DFT results

bare Cu(111) surface, tricarbonyl(trimethylenemethane)ruthenium adsorbed on a full inhibitor layer of 1-hexene (bound by BuCHCH2 → C6H11* + ½ H2; 2.7 per nm²), less one molecule per cell,, simulation cell cross-section 1.48 nm² | transition-state theory on rev-vdW-DF2//r²SCAN+rVV10 (remark: not checked against measurements; the inhibitors move aside, over an unknown barrier; with estimated vibrations) | log10 of the rate coefficient for molecular desorption in s⁻¹ at 150 °C: 12.6
a-HfO2 slab with 6.7 surface OH per nm², tetrakis(dimethylamido)hafnium adsorbed on a full inhibitor layer of benzoic acid (bound by PhCOOH + OH* → C7H5O2* + H2O; 5.0 per nm²), simulation cell cross-section 1.19 nm² | transition-state theory on r²SCAN+rVV10 (remark: not checked against measurements; one patch of a glass that a learned potential made; with estimated vibrations) | log10 of the rate coefficient for molecular desorption in s⁻¹ at 150 °C: 11.6